First-principles data

CsTiGeI₆ (C2) was studied in r2SCAN+U+rVV10, where its effective DOS Nv (T = 300 K) equals 5.4e+19 per cm³, its splitting between the top valence band and the next same-spin band equals 0.56 eV and its absolute energy difference between the majority- and minority-spin VBMs equals 0.34 eV. Within r2SCAN+U, CaLa₂VO₆ (R3̄) is found to have an effective DOS Nv (T = 300 K) of 2e+21 per cm³, a splitting between the top valence band and the next same-spin band of 1.50 eV and an absolute energy difference between the majority- and minority-spin VBMs of 1.52 eV.